BaPbGe2O6 (P4/mmm) by PBE+U (remark: doubtful) -> density of states within about 0.2 eV of the Fermi energy 0.032 states/eV per atom
PdNi3GeSi (P3m1) by PET-OMat-S (machine-learned potential) (remark: without LO-TO splitting) -> highest optical phonon frequency at Γ 351 cm-1
MnFeCo4Ni2 (P3m1), -2% biaxial strain in the (0001) plane by WC -> magnetic moment per atom 1.0 Bohr magnetons per atom
TaWCo6 (P4/mmm) by PET-OMat-S (machine-learned potential) -> C44 169.2 GPa, polycrystalline Poisson's ratio ν (Hill average) 0.267, polycrystalline longitudinal sound velocity 5.665 km/s, polycrystalline transverse sound velocity 3.194 km/s, Debye temperature (elastic) 464.5 K
RuNi (P2/m) by PBE -> ⟨d_NN⟩ (Ni site, 12-fold coordination) 2.595 Å
SrGa2As2 (P2_1/c), -3% biaxial strain parallel to (001), zero out-of-plane strain by HSE06@PBE (remark: doubtful: the k-points may have missed a band edge, or a crossing of bands) -> calculated smallest valence-to-conduction band gap at the same k-point 1.891 eV
Cs2BiSbTe4 (C2/m) by PBEsol -> lowest q = 0 optical phonon frequency ν_opt (minus sign if imaginary) 42.51 cm-1
WMoS4, 2D sheet by GFN1-xTB (tight binding) -> calculated smallest valence-to-conduction band gap at the same k-point 1.756 eV
TiS2 (P-3m1), uniaxial strain ∥ [1-100]: +2.4% by PBE+D3(BJ) -> unit cell dimension a 3.416 Å, lattice parameter c 5.500 Å, crystal density 3.394 g/cc, average nearest-neighbor distance 2.410 Å, min. S–1NN distance 2.410 Å, longest S bond length in the first coordination shell 2.430 Å; vs experimental value: unstrained TiS2 (P-3m1): density = 3.22 g/cm³ (approximate); unstrained TiS2 (octahedral, P-3m1): a = 3.405, c = 5.69 Å
Fe5Pt2Ni3 (P2/m), pressurized to 4 GPa by PBEsol -> unit cell dimension a 6.224 Å, b-axis lattice constant 2.572 Å, lattice parameter c 7.593 Å, crystal density 11.99 g/cc, average nearest-neighbor distance 2.469 Å, min. Fe–1NN distance 2.436 Å
PdMnTe2Se2 (P2/m) by PBEsol -> average volume per atom 22 Å³/atom
AlGa3N4 (P3m1) by PBE -> average volume per atom 12 Å³/atom
Ru3Pt (Imm2), +2.25% biaxial strain in the (001) plane, other dimensions held by PBE -> density of states within about 0.2 eV of the Fermi energy 1.247 states/eV per atom, ⟨v_F⟩ 3.493 10⁵ m/s, E_strained − E_unstrained 31.49 meV atom⁻¹, avg. in-plane stress (+ = tension) 13.94 GPa
Zr2Br3Cl5 (P1) by PBE+D3(BJ) -> average volume per atom 30 Å³/atom
NbW2MoS8 (Pmm2) by GFN1-xTB (tight binding) -> compression modulus 58 GPa
GeGa2Se4 (R-3m) by rev-vdW-DF2 -> crystal density 5.643 g/cc, average nearest-neighbor distance 2.615 Å, unit cell dimension a 3.802 Å, lattice parameter c 37.23 Å, average first-shell bond length around the Se site 2.699 Å